Simulation summary

Compound & Case & Method & Remark & Result \\
\hline
one Br atom on free-standing monolayer 1H-WSe$_{2}$ with two Se vacancies, one in each face and as close as they can be & - & HSE06-D3(BJ) on r²SCAN+rVV10 geometries & r2SCAN+rVV10 missed the one such barrier measured; bonds of the sheet break open; new bonds form within the sheet; an electronic state is unsure; partly strain, at r2SCAN+rVV10's lattice constant & TS energy for crossing the sheet (free-atom reference) -0.22 eV; permeation transition-state energy relative to ½ Br$_{2}$ 0.93 eV; penetration TS energy referenced to an adatom on the defect-free sheet 0.63 eV \\
one S atom on freestanding graphene with a 21.8° 5-7 tilt boundary & - & RPBE-D3(0) on r²SCAN+rVV10 geometries & r2SCAN+rVV10 missed the one such barrier measured; bonds of the sheet break open; partly strain, at r2SCAN+rVV10's lattice constant & TS energy for crossing the sheet (free-atom reference) 3.59 eV; penetration TS energy referenced to an adatom on the defect-free sheet 4.20 eV \\
one Br atom on free-standing graphene with a six-atom hole (one ring) whose 6 rim atoms each carry one H & - & rev-vdW-DF2 on r²SCAN+rVV10 geometries & r2SCAN+rVV10 missed the one such barrier measured; partly strain, at r2SCAN+rVV10's lattice constant & TS energy for crossing the sheet (free-atom reference) 0.87 eV; permeation transition-state energy relative to ½ Br$_{2}$ 2.10 eV; penetration TS energy referenced to an adatom on the defect-free sheet 1.73 eV \\
Hf single atom on freestanding graphene with a one-hexagon pore whose 6 edge atoms are singly passivated by F & - & rev-vdW-DF2 on r²SCAN+rVV10 geometries & the same calculation in r2SCAN+rVV10 missed its lab check & E$_{TS}$ − E$_{free}$ atom for penetration through the sheet -1.76 eV; saddle-point energy for permeation through the sheet, relative to an adatom on the pristine sheet -0.14 eV \\
lone Si atom on free-standing monolayer h-BN with a four-atom defect hole consisting of one B site and its three neighbouring sites & - & r²SCAN+rVV10 & r2SCAN+rVV10 missed the one such barrier measured; bonds of the sheet break open & TS energy for crossing the sheet (free-atom reference) -1.21 eV; penetration TS energy referenced to an adatom on the defect-free sheet -0.47 eV \\
one O atom on free-standing graphene with a divacancy whose 4 rim atoms each carry one H & - & r²SCAN+rVV10 & r2SCAN+rVV10 missed the one such barrier measured & TS energy for crossing the sheet (free-atom reference) -1.50 eV; permeation transition-state energy relative to ½ O$_{2}$ 1.31 eV; penetration TS energy referenced to an adatom on the defect-free sheet 0.30 eV \\
Zn single atom on free-standing 1L 1T-PtSe$_{2}$ with one V_Pt & - & RPBE on r²SCAN+rVV10 geometries & the same calculation in r2SCAN+rVV10 missed its lab check; may not be converged; the highest hop lies on one face, not in the crossing & E$_{TS}$ − E$_{free}$ atom for penetration through the sheet 0.46 eV; saddle-point energy for permeation through the sheet, relative to an adatom on the pristine sheet -0.01 eV \\
one P atom on free-standing monolayer h-BN with a four-atom hole (one N and its three neighbours) & - & r²SCAN+rVV10 & not checked against measurements; roughly relaxed, and needn't be a minimum or a saddle & energy versus the free atom at the pore neck of the widest channel -4.85 eV \\
one Cl atom on free-standing monolayer 1H-WSe2 with one Se vacancy in the upper face & - & r²SCAN+rVV10 & r2SCAN+rVV10 missed the one such barrier measured; bonds of the sheet break open & TS energy for crossing the sheet (free-atom reference) 4.09 eV; permeation transition-state energy relative to ½ Cl$_{2}$ 5.38 eV; penetration TS energy referenced to an adatom on the defect-free sheet 5.05 eV \\
one Br atom on free-standing pristine monolayer 1H-WS2 & - & rev-vdW-DF2 on r²SCAN+rVV10 geometries & r2SCAN+rVV10 missed the one such barrier measured; bonds of the sheet break open; new bonds form within the sheet; partly strain, at r2SCAN+rVV10's lattice constant & TS energy for crossing the sheet (free-atom reference) 8.56 eV; permeation transition-state energy relative to ½ Br$_{2}$ 9.80 eV \\
one H atom on free-standing monolayer h-BN with a four-atom hole (one B and its three neighbours) & - & RPBE-D3(0) on r²SCAN+rVV10 geometries & r2SCAN+rVV10 missed the one such barrier measured; bonds of the sheet break open; partly strain, at r2SCAN+rVV10's lattice constant & TS energy for crossing the sheet (free-atom reference) -1.28 eV; permeation transition-state energy relative to ½ H$_{2}$ 1.00 eV; penetration TS energy referenced to an adatom on the defect-free sheet -1.24 eV \\
one Re atom on free-standing monolayer h-BN with a Stone-Wales defect & - & rev-vdW-DF2 on r²SCAN+rVV10 geometries & the same calculation in r2SCAN+rVV10 missed its lab check & E$_{TS}$ − E$_{free}$ atom for penetration through the sheet -0.04 eV; saddle-point energy for permeation through the sheet, relative to an adatom on the pristine sheet 0.15 eV \\
one Sc atom on free-standing monolayer 1T-PtSe2 with one Pt vacancy & - & HSE06+rVV10 on r²SCAN+rVV10 geometries & the same calculation in r2SCAN+rVV10 missed its lab check; may not be converged; the atom pulls one of the sheet's from its place & E$_{TS}$ − E$_{free}$ atom for penetration through the sheet -5.71 eV; saddle-point energy for permeation through the sheet, relative to an adatom on the pristine sheet -1.44 eV \\
atomic fluorine (one atom) on a freestanding monolayer h-BN nanosheet with a single N-site vacancy & relaxed defect with distinct sides, one designated upper & rev-vdW-DF2 on r²SCAN+rVV10 geometries & r2SCAN+rVV10 missed the one such barrier measured; partly strain, at r2SCAN+rVV10's lattice constant & TS energy for crossing the sheet (free-atom reference) -3.08 eV; permeation transition-state energy relative to ½ F$_{2}$ -1.90 eV; penetration TS energy referenced to an adatom on the defect-free sheet -1.00 eV \\
one Ir atom on free-standing monolayer h-BN with a four-atom hole (one N and its three neighbours) whose 6 rim atoms each carry one H & - & HSE06+rVV10 on r²SCAN+rVV10 geometries & the same calculation in r2SCAN+rVV10 missed its lab check & E$_{TS}$ − E$_{free}$ atom for penetration through the sheet -0.69 eV; saddle-point energy for permeation through the sheet, relative to an adatom on the pristine sheet 0.21 eV \\
one B atom on free-standing monolayer 1H-WS$_{2}$ with two S vacancies, one in each face and as close as they can be & - & rev-vdW-DF2 on r²SCAN+rVV10 geometries & r2SCAN+rVV10 missed the one such barrier measured; bonds of the sheet break open; partly strain, at r2SCAN+rVV10's lattice constant & TS energy for crossing the sheet (free-atom reference) -4.44 eV; penetration TS energy referenced to an adatom on the defect-free sheet -2.40 eV \\